Simulation summary

- AgZn<sub>2</sub>Al [I-4m2, #119]: rVV10 density of states within about 0.2 eV of the Fermi level 0.333 states/eV per atom, mean Fermi velocity 11.74 10⁵ m/s